Calculated properties

## Ga-site W with added H close to the a-SiO2/a-InGaZnO4 interface, in the amorphous InGaZnO4, 2.7 Å away from interface 1
r2SCAN results
remark: one site in one model; includes a wider rearrangement of the stack; an unsure charge correction; the passivant doesn't stay bonded at the defect; its depth differs with its charge; not checked against measurements
E_bind (> 0 if bound) relative to interstitial H 6.0 Å into amorphous InGaZnO4, EF at VBM (a-InGaZnO4): -0.14 eV
H dissociation energy to interstitial H 6.0 Å into a-InGaZnO4, EF at mid-gap of a-InGaZnO4: -0.14 eV
energy to release H to an interstitial site 6.0 Å into amorphous InGaZnO4, Fermi level at the CBM of amorphous InGaZnO4: -0.14 eV